Computed values

Calculations on an ordered substitutional alloy with Si occupying 1/8 of the P sites in InP (indium phosphide) (F-43m, No. 216) (neutral In8P7Si supercell, space group F-43m, uniaxial tension along [111], all other stress components relaxed) with r2SCAN meta-GGA yield a d_min(In–P) at peak stress (neighbor pairs of the unstrained lattice) of 2.57 Å, a largest separation of initially neighbouring indium and phosphorus atoms at the highest stress reached of 3.05 Å, a d_min(In–Si) at peak stress (neighbor pairs of the unstrained lattice) of 2.65 Å and a largest separation of initially neighbouring indium and silicon atoms at the highest stress reached of 2.80 Å.